{"compound": "bare TiN(100)", "system": "reaction MoO2Cl2 → MoO2Cl* + Cl* at a full inhibitor layer of iodoethane (bound by EtI → C2H5* + I*; 1.7 per nm²), less one molecule per cell,, 1.78 nm² cell", "method": "rev-vdW-DF2//r2SCAN+rVV10", "remark": "not checked against measurements; an unconfirmed saddle; its electronic state is in doubt", "transition-state energy referenced to the reactants at infinite separation [eV]": -2.64, "activation barrier relative to the adsorbed state [eV]": 1.23, "transition-state destabilization by the inhibitor (positive if raised), inhibited minus uninhibited surface at their respective best sites [eV]": 0.62}
{"compound": "hydroxylated (0001) face of hexagonal wurtzite ZnO with OH in bridging positions at 5.6 groups per nm²", "system": "reaction O-[C3H9Si]* + Ru(EtCp)2 → O-Ru(EtCp)* + [C3H9Si]EtCp (Ru(EtCp)2 = bis(ethylcyclopentadienyl)ruthenium) at a full inhibitor layer of (dimethylamino)trimethylsilane (bound by SiMe3(NMe2) + H* → SiC3H9* + C2H7N; 2.8 per nm²), surface cell area 1.44 nm²", "method": "r2SCAN+rVV10", "remark": "not checked against measurements; from a constrained structure, not a true saddle; the polar slab has an unscreened field", "transition-state energy referenced to the reactants at infinite separation [eV]": 5.45, "activation barrier relative to the adsorbed state [eV]": 5.96}
{"compound": "clean Ru(0001) surface", "system": "reaction Hf(NMe2)4 → C8H23HfN4* + H* (by C-H scission; Hf(NMe2)4 = tetrakis(dimethylamido)hafnium) at a full inhibitor layer of (dimethylamino)dimethyl(octyl)silane (bound by SiMe2(nOct)(NMe2) → SiC12H28N* + ½ H2; 1.9 per nm²), less one molecule per cell,, surface cell area 1.57 nm²", "method": "optB88-vdW//r2SCAN+rVV10", "remark": "not checked against measurements; an unconfirmed saddle; the inhibitors move aside, over an unknown barrier; the reference layer relaxed to a lower form", "transition-state energy referenced to the reactants at infinite separation [eV]": -0.47, "activation barrier relative to the adsorbed state [eV]": 0.81, "transition-state destabilization by the inhibitor (positive if raised), inhibited minus uninhibited surface at their respective best sites [eV]": 2.26}
{"compound": "amorphous Si₃N₄ film surface with NH₂ and NH site densities of 4.3 and 4.3 nm⁻², respectively", "system": "reaction [C8H17O3P]H* + HfCp(NMe2)3 → [C8H17O3P]Hf(C5H5)(NMe2)2* + HNMe2 (HfCp(NMe2)3 = (cyclopentadienyl)tris(dimethylamido)hafnium) at a full inhibitor layer of octylphosphonic acid (bound by OctPO3H2 + NH2* → PC8H18O3* + NH3; 4.3 per nm²), surface cell area 1.16 nm²", "method": "r2SCAN+rVV10", "remark": "not checked against measurements; from a constrained structure, not a true saddle; its edge-sharing tetrahedra may be unusually reactive; one patch of a glass that a learned potential made; the slab has a lower form", "transition-state energy referenced to the reactants at infinite separation [eV]": 4.90, "activation barrier relative to the adsorbed state [eV]": 5.50}
{"compound": "methylated amorphous SiO₂ as a model for SiOCH, with 2.8 Si–CH₃ nm⁻² and 1.4 OH nm⁻²", "system": "reaction O-[C3H9Si]* + SiH(NMe2)3 → O-SiH(NMe2)2* + [C3H9Si]NMe2 (SiH(NMe2)3 = tris(dimethylamino)silane) at a full inhibitor layer of (dimethylamino)trimethylsilane (bound by SiMe3(NMe2) + H* → SiC3H9* + C2H7N; 0.7 per nm²), surface cell area 1.45 nm²", "method": "optB88-vdW//r2SCAN+rVV10", "remark": "not checked against measurements; from a constrained structure, not a true saddle; one patch of a glass that a learned potential made; the slab may have a lower form", "transition-state energy referenced to the reactants at infinite separation [eV]": 0.97, "activation barrier relative to the adsorbed state [eV]": 2.00}
{"compound": "clean Mo(110) surface", "system": "reaction MoF6 → MoF5* + F* at a full inhibitor layer of acetylacetone (enol) (bound by Hacac → C5H7O2* + ½ H2; 3.3 per nm²), surface cell area 1.54 nm²", "method": "rev-vdW-DF2//r2SCAN+rVV10", "remark": "not checked against measurements", "transition-state energy referenced to the reactants at infinite separation [eV]": 0.53, "transition-state destabilization by the inhibitor (positive if raised), inhibited minus uninhibited surface at their respective best sites [eV]": 3.08}
{"compound": "amorphous HfO2 with 6.7 OH per nm²", "system": "reaction O-H* + HfCp(OMe)3 → O-Hf(C5H5)(OMe)2* + MeOH (HfCp(OMe)3 = (cyclopentadienyl)trimethoxohafnium) at a full inhibitor layer of aniline (bound by aniline + OH* → C6H6N* + H2O; 4.2 per nm²), less one molecule per cell,, 1.19 nm² cell", "method": "rev-vdW-DF2//r2SCAN+rVV10", "remark": "not checked against measurements; one patch of a glass that a learned potential made; the top may be a constrained point on the way into the layer", "transition-state energy referenced to the reactants at infinite separation [eV]": -0.18, "transition-state destabilization by the inhibitor (positive if raised), inhibited minus uninhibited surface at their respective best sites [eV]": 1.31}
{"compound": "wurtzite CoO(0001) with 5.7 bridging OH per nm² (a model of cobalt's native oxide)", "system": "reaction Ru(tmm)(CO)3 → Ru(tmm)(CO)2* + CO (Ru(tmm)(CO)3 = tricarbonyl(trimethylenemethane)ruthenium) at a full inhibitor layer of butanethiol (bound by BuSH + OH* → C4H9S* + H2O; 5.7 per nm²), 1.40 nm² cell", "method": "r2SCAN+rVV10", "remark": "not checked against measurements; a structure isn't fully relaxed; from a constrained structure, not a true saddle", "transition-state energy referenced to the reactants at infinite separation [eV]": 7.44, "activation barrier relative to the adsorbed state [eV]": 7.82, "transition-state destabilization by the inhibitor (positive if raised), inhibited minus uninhibited surface at their respective best sites [eV]": 6.75}
{"compound": "hydroxylated m-ZrO₂(1̄11) slab carrying 4.5 bridging OH per nm²", "system": "reaction O-H* + Ru(acac)3 → O-Ru(acac)2* + Hacac (Ru(acac)3 = tris(acetylacetonato)ruthenium), surface cell area 1.33 nm²", "method": "optB88-vdW//r2SCAN+rVV10", "remark": "r2SCAN+rVV10 missed its lab check on barriers; crowded by its periodic images", "transition-state energy referenced to the reactants at infinite separation [eV]": -0.62}
{"compound": "bare W(110)", "system": "reaction [C6H5N]H* + Ta(NtBu)(NMe2)3 → [C6H5N]Ta(NtBu)(NMe2)2* + HNMe2 (Ta(NtBu)(NMe2)3 = (tert-butylimido)tris(dimethylamido)tantalum) at a full inhibitor layer of aniline (bound by aniline → C6H6N* + ½ H2; 2.7 per nm²), less one molecule per cell,, 1.48 nm² cell", "method": "r2SCAN+rVV10", "remark": "not checked against measurements; from a constrained structure, not a true saddle", "transition-state energy referenced to the reactants at infinite separation [eV]": -0.43}
{"compound": "clean Pt(111) surface", "system": "reaction Ru(EtCp)(dmpd) → Ru(EtCp)* + dmpd* (Ru(EtCp)(dmpd) = (2,4-dimethylpentadienyl)(ethylcyclopentadienyl)ruthenium), surface cell area 1.07 nm²", "method": "rev-vdW-DF2//r2SCAN+rVV10", "remark": "r2SCAN+rVV10 missed its lab check on barriers; a higher saddle may lie on the way; crowded by its periodic images; its electronic state is in doubt; the saddle may be that of another motion", "transition-state energy referenced to the reactants at infinite separation [eV]": -1.22}
{"compound": "La₂O₃(0001) (hexagonal, hydroxylated, 10.0 OH/nm²)", "system": "reaction [C4H9S]* + Ru(tmm)(CO)3 → [C4H9S]Ru(tmm)(CO)2* + CO (Ru(tmm)(CO)3 = tricarbonyl(trimethylenemethane)ruthenium) at a full inhibitor layer of butanethiol (bound by BuSH + OH* → C4H9S* + H2O; 5.8 per nm²), less one molecule per cell,, surface cell area 1.20 nm²", "method": "r2SCAN+rVV10", "remark": "not checked against measurements; a higher saddle may lie on the way; a spectator ligand has slipped on or left its metal; an unconfirmed saddle; other bonds change too; the slab has a lower form; the surface has many forms, and lower ones may exist", "transition-state energy referenced to the reactants at infinite separation [eV]": 2.66, "activation barrier relative to the adsorbed state [eV]": 3.29}